First-principles data

Crystal  Symmetry  System  Method  Remark  Result
an O vacancy near the interface of SiO2 on the polar faces of Al0.25Ga0.75N  -  4.4 Å into the amorphous SiO2 from interface 1, the metal face, (0001), of Al0.25Ga0.75N against SiO2, at a site bonded to 2 Si  HSE06  one site in one model; this method missed its lab check  29Si isotropic hyperfine interaction at the main spin-bearing atom, charge state +1 -1207.9 MHz
otherwise clean GaN(10-10), with one Sc atom in the nearest like top site that isn't bonded to the site  -  reaction CH3* + H* → CH4(g) (recombinative desorption) at two bonded surface atoms (Ga-CH3 and N-H), 1.32 nm² cell  transition-state theory on ωB97M-V//r2SCAN+rVV10  r2SCAN+rVV10 missed its lab check on barriers  log k (base 10, s⁻¹), 700 °C 0.1; log k (base 10, s⁻¹), 900 °C 2.3; log k (base 10, s⁻¹), 1100 °C 3.9
polar Pca2₁ phase of Hf₀.₂₅Zr₀.₇₅O₂ with 6.25 cat.% Si  -  stress-free, one quasi-random Zr23Hf7Si2O64 cell, uniform polarization reversal with oxygen crossing the cation planes, through Pbcm  r2SCAN+rVV10  a more distorted form of the stress-free polar phase is lower  transition-state volume per cation 32.99 Å³; theoretical band gap E_g (at the transition state) 4.43 eV
boundary diffusion of Al in hcp Ru along the (112̄1)[11̄00] symmetric tilt boundary  -  -  PBEsol  the same calculation in r2SCAN missed its lab check  Al_Ru–V_Ru pair migration barrier along [11̄00] 1.44 eV; Al_Ru–V_Ru pair migration barrier along [112̄6̄] 1.44 eV
gas-phase ion-pair formation e⁻ + Si(OMe)3(dmae) → Si(OMe)3⁻ + dmae⁺ (rearranged) + e⁻  -  dmae: 2-dimethylaminoethoxo  B2GP-PLYP-D3(BJ)//ωB97X-D3(BJ)  not checked against measurements  minimum energy thermochemically required for the reaction at 0 K 8.66 eV
amorphous InZnO_x (In/Zn = 1/2)  -  O atom (bonded to 1 In and 3 Zn; 3.07 Å from the defect) at an O vacancy (charge +2; the missing O was bonded to 2 In and 2 Zn; nearest metals In at 2.4 Å, Zn at 2.5 Å, Zn at 2.7 Å, In at 2.8 Å and Zn at 2.9 Å)  r2SCAN  not checked against measurements; a learned potential made the glass; includes a lasting rearrangement of the glass; without the cell's charged background, about 0.2 eV higher per unit of positive charge; with the core hole its sign may differ  initial-state contribution to the O 1s binding energy shift from the average over O atoms in the defect-free film -0.27 eV; initial-state ΔBE(O 1s) vs. the same atom without the defect 0.02 eV
adsorbate-free Pt(111)  -  surface Pt atom (bonded to H and 9 Pt, and to Si of the adsorbate; 0.2 Å above the adsorbate-free surface's top heavy atom; one of 2 alike) beside reacted SiH2Cl2 (split into Cl2Si (on Pt) and 2 × H (on Pt)), coverage 0.94 per nm²  r2SCAN+rVV10  other products may be lower  platinum–hydrogen bond length 1.86 Å; shortest Pt-Pt bond distance 2.79 Å; length of the longest platinum–platinum bond 2.91 Å; surface–adsorbate Pt–Si bond length 2.28 Å
amorphous In-Ga-Zn oxide (In:Ga:Zn = 5:1:3)  -  O atom (bonded to 2 In and 2 Zn; 3.49 Å from the defect) at an O vacancy holding one H (charge -1; as H on metal; the missing O was bonded to 2 In, 1 Ga and 1 Zn; nearest metals Ga at 1.8 Å, In at 2.1 Å, In at 2.2 Å, Zn at 2.2 Å and In at 3.5 Å)  r2SCAN  such values missed their lab check; a learned potential made the glass; it may ionize in a larger cell; metals trap two of the electrons, and in HSE06 such forms are almost never as stable as charge +1  ¹⁷O quadrupolar coupling constant C_Q -3.15 MHz; asymmetry parameter η of the electric field gradient tensor 0.66
post-reaction adduct of the vapor-phase silylation Ti(CH₃CH(CH₃)O)4 + SiH₄ → Ti(CH₃CH(CH₃)O)3(SiH₃) + CH₃CH(CH₃)OH  -  singlet  ωB97X-D3(BJ)  -  molar entropy at 298 K and 1 bar referenced to the isolated reactants -135.8 J/(mol K); total Hirshfeld charge of the reactant 1 fragment 0.02 e
amorphous In-Ga-Zn-O (In:Ga:Zn = 1:2:1)  -  Ga atom (bonded to 4 O; 3.88 Å from the defect) at an O vacancy holding one H (charge +1; as H on metal; the missing O was bonded to 1 In and 2 Ga; nearest metals Ga at 1.8 Å, Ga at 2.2 Å, In at 3.3 Å, In at 3.4 Å and Ga at 3.5 Å)  LAK on r2SCAN geometries  such values missed their lab check; a learned potential made the glass  C_Q(⁷¹Ga) -12.8 MHz
wurtzite GaN  P63mc  Mg on Ga's site next to Mn on Ga's site, charge 0, spin 3/2, about Cs symmetry, nucleus: Ga with 4 N at 1.94 to 1.98 Å, 3.18 Å from the atom with the most spin, mean of 2 alike  DD-PBE0 on HSE06 geometries  -  e²qQ/h for ⁶⁹Ga 11.7 MHz; ∫(ρ↑ − ρ↓) dV over the atom's Voronoi cell 0.012 electrons
L1₂ Al₃Sc Σ3 (112)[11̄0] symmetric tilt grain boundary with W replacing Sc  -  0.61 solute atoms per nm²  r2SCAN  not checked against measurements  segregation energy relative to the equivalent site in bulk Al₃Sc (negative if bound), most stable site -1.23 eV
interstitial O near the interface of monoclinic ZrO2(001) on amorphous SiO2  -  4.1 Å into the amorphous SiO2 from interface 1, bonded to 2 Si at charge 0, bonded to 2 Si at charge -2  r2SCAN  one site in one model; includes a wider rearrangement of the stack; the defect moves or rebonds away from this site; not converged with the cell's size; its depth differs with its charge; the same calculation in HSE06 missed its lab check  effective correlation energy U_eff at charge state -1 -1.41 eV
3C-SiC  -  substitutional cobalt impurity at the silicon site, 3C polytype, charge 0, spin 1/2, about Cs symmetry, nucleus: Co with 4 C at 1.93 to 1.94 Å, part of the defect and with the most spin  HSE06  -  ∫(ρ↑ − ρ↓) dV over the atom's Voronoi cell 1.424 electrons; site-projected net spin of s character (PAW sphere) 0.011 electrons; PAW-sphere p spin population of the atom 0.007 electrons; N_d↑ − N_d↓ in the atom's PAW sphere 1.329 electrons
amorphous GaZnO_x (Ga/Zn = 5/1)  -  O atom (bonded to 3 Ga at 1.82 to 1.89 Å), defect-free, quenched sample 3  HSE06 on r2SCAN geometries  such values missed their lab check; a learned potential made the glass  ¹⁷O quadrupolar coupling constant C_Q 4.18 MHz
the reaction Ni(cyclo[C(CHCH3)CHCHCHCH])* → Ni* + cyclo[C(CHCH3)CHCHCHCH]* on Al-terminated Ni2Al3(10-11)  -  -  harmonic transition-state theory on RPBE//rev-vdW-DF2  the surface itself rearranges  log₁₀ of the forward rate constant k_f (s⁻¹) at 200 °C -2.8; log₁₀ of the forward rate constant k_f (s⁻¹) at 300 °C -0.1; log₁₀ of the forward rate constant k_f (s⁻¹) at 400 °C 1.9
O monovacancy near the interface of Al₂O₃-capped, In-terminated InAs(001)  -  1.1 Å into the amorphous Al2O3 from interface 2, the lower cation-terminated (001) face of InAs against Al2O3, at a site bonded to 2 Al + 1 In, Fermi level at the VBM of InAs, against O2 molecules  HSE06  one site in one model; not converged with the cell's size; a lower structure may be missing; not checked against measurements  formation energy of the +2 charge state 2.90 eV
AlH2I adsorbed on Al-terminated D023-ZrAl3(110)  -  -  detailed balance with unit sticking on rev-vdW-DF2  this method missed its lab check on binding energies  desorption rate constant at 200 °C, log10(k/s⁻¹) -6.5; desorption rate constant at 300 °C, log10(k/s⁻¹) -2.4; desorption rate constant at 400 °C, log10(k/s⁻¹) 0.5
hexagonal BN  -  defect pair of a boron-site vacancy and a substitutional oxygen impurity at the nitrogen site, at the measured lattice, charge -1, spin 1/2, about C2v symmetry, nucleus: B with 3 N at 1.40 to 1.49 Å, 1.4 Å from the atom with the most spin, mean of 2 alike  DD-PBE0 on HSE06 geometries  -  isotropic ¹¹B hyperfine coupling constant 9.17 MHz; dipolar hyperfine coupling T of ¹¹B (A∥ = a_iso + 2T) 5.25 MHz; e²qQ/h for ¹¹B 3.43 MHz; ∫(ρ↑ − ρ↓) dV over the atom's Voronoi cell 0.011 electrons
monoclinic ZrO₂  P2₁/c  defect pair of a substitutional nitrogen impurity at the oxygen site and a substitutional lanthanum impurity at the zirconium site, charge -1, spin 1/2, on the O site with 4 Zr at a mean 2.21 Å, about C1 symmetry, nucleus: La with 6 O at 2.24 to 2.46 Å and 1 N at 2.44 Å, part of the defect, 2.44 Å from the atom with the most spin  DD-PBE0 on HSE06 geometries  this charge is never the stable one; the isotropic part lacks core polarization  isotropic HFCC for lanthanum-139 154 MHz; axial component T of the ¹³⁹La A-tensor (A∥ = a_iso + 2T) 70.0 MHz
amorphous InGaO_x (In/Ga = 1/5)  -  O atom (bonded to 1 In and 3 Ga; 2.81 Å from the defect) at an O vacancy with one H 2.2 Å away (charge -1; as H on metal; the missing O was bonded to 3 Ga; the metals nearest to the vacant site are Ga at 1.5 Å, Ga at 1.6 Å, Ga at 2.2 Å, In at 3.2 Å and Ga at 3.4 Å)  HSE06 on r2SCAN geometries  such values missed their lab check; a learned potential made the glass; metals trap two of the electrons, and in HSE06 such forms are almost never as stable as charge +1  ¹⁷O quadrupolar coupling constant C_Q -0.86 MHz
hydroxylated monoclinic HfO₂ (1̄11) with terminal and bridging OH densities of 2.3 and 2.3 nm⁻² respectively  -  reaction O-H* + AlMeCl2 → O-AlCl2* + CH4 (first ligand exchange), 1.31 nm² cell  r2SCAN+rVV10  -  position of the slab's highest filled level on the vacuum scale following the reaction and release of any volatile product -7.28 eV; vacuum-referenced LUMO level of the slab after the step and desorption of any gaseous product -2.43 eV; outward dipole of the supercell after the reaction and removal of any gaseous by-product, minus that of the pre-reaction surface -0.19 e Å
H₂ on the Si-terminated (111) surface of CoSi₂ precovered with 10.8 H/nm²  -  1.12 nm² cell  optB88-vdW//rev-vdW-DF2  the same calculation in rev-vdW-DF2 missed its lab check on clean surfaces  ΔE_ads (negative for stable adsorption) -0.08 eV; ΔΔE_ads vs. clean surface (positive = weaker binding) -0.01 eV
amorphous InZnO_x (In/Zn = 1/5)  -  Zn atom (bonded to 5 O; 2.77 Å from the defect) at interstitial H (charge +1; as a hydroxyl; nearest metals In at 2.5 Å, Zn at 2.5 Å, Zn at 2.6 Å, Zn at 2.8 Å and Zn at 2.8 Å)  r2SCAN  not checked against measurements; a learned potential made the glass; includes a lasting rearrangement of the glass; without the cell's charged background, about 0.2 eV higher per unit of positive charge; with the core hole its sign may differ  initial-state contribution to the Zn 1s binding energy shift from the average over Zn atoms in the defect-free film -0.40 eV; initial-state ΔBE(Zn 1s) vs. the same atom without the defect 0.10 eV
bare zinc-blende ZnS(110)  -  surface Zn atom (bonded to 3 S, and to O of the adsorbate; 0.3 Å below the adsorbate-free surface's top heavy atom) beside intact adsorbed acetic acid, coverage 0.82 per nm²  HSE06 ΔSCF on r2SCAN+rVV10 geometries  its lab check passed, but had no case like this  zinc 2p3/2 core-electron binding energy shift (ΔCEBE) from the same level in the substrate -0.21 eV
amorphous InGaO_x (In/Ga = 3/1)  -  H atom (of a hydroxyl; nearest O at 0.982 and 1.82 Å; its O has In at 2.14 Å (which has 6 O), In at 2.24 Å (6 O)) at interstitial H (charge -1; as a hydroxyl; nearest metals In at 2.6 Å, In at 2.6 Å, In at 2.7 Å, In at 2.7 Å and In at 3.1 Å)  HSE06 on r2SCAN geometries  such values missed their lab check, which had only other elements; a learned potential made the glass; metals trap two of the electrons, and in HSE06 such forms are almost never as stable as charge +1; includes a lasting rearrangement of the glass  ²H C_Q 0.240 MHz; asymmetry parameter η of the electric field gradient tensor 0.07
the gas-phase ligand exchange RhF6 + Ga(CH3)3 → Rh(CH3)F5 + Ga(CH3)2F  -  -  CCSD(T)//ωB97X-D3(BJ)  not checked against measurements; a large T1 diagnostic; a species has a lower, rearranged form; a species is a high-lying quartet, not what would really form  heat of reaction ΔH at 298 K -213.4 kJ mol⁻¹
AlH2(N(CH3)3) adsorbed on Al/Cu-terminated θ-CuAl2(101)  -  -  rev-vdW-DF2  this method missed its lab check  formation energy relative to Al(s), CH₄(g), NH₃(g) and H₂(g) 1.38 eV
amorphous Zn2SiO4  -  reaction Si-O + NH3 → Si-NH2 + H-O of one molecule with one Si-O bond, at one 1.63 Å bond picked for a low transition state, with the attacked Si bonded to 4 O, and the leaving O to 1 Si and 2 Zn at angles of 112° and 141° to the bond  r2SCAN+rVV10  barely checked against measurements; a learned potential made the glass; other bonds change too; probably about 0.2 eV too low, to judge by coupled cluster on molecules; the search is unsure in glasses with a metal; the attacked bond doesn't fully break; includes a lasting rearrangement of the glass  energy of the transition state with respect to the separated reactants (free molecule and glass) 0.56 eV
Ir(hfac)(CO)2 adsorbed on Ir(111) precovered with 1.2 hfac per nm²  -  1.61 nm² cell, hfac: hexafluoroacetylacetonate  optB88-vdW//rev-vdW-DF2  the same calculation in rev-vdW-DF2 missed its lab check on clean surfaces  ΔE_ads (negative for stable adsorption) -3.04 eV; ΔΔE_ads vs. clean surface (positive = weaker binding) -0.20 eV
Sb-for-Se substitution in suspended single-layer penta-PdSe₂  -  -  HSE06  a hybrid suits the metal reservoir poorly; a lower bound, as the guest's own compounds aren't counted; not checked against measurements  Se-rich formation energy for charge state q = 0, with antimony supplied from solid Sb 0.91 eV; Pd-rich formation energy for charge state q = 0, with antimony supplied from solid Sb 0.26 eV
bare Rh(111)  -  band of the symmetric Rh-O stretch of O bonded to C and three Rh (mixed with the motion of the slab's own bonds; skeletal bend at Rh bonded to O and 9 Rh; one mode per cell) at the reacting site before the step OMe* → O* + CH3* (earlier: OMe is adsorbed alone), 1.0 nm² cell  PBEsol  such values missed their lab check in r2SCAN+rVV10  harmonic frequency 323 cm⁻¹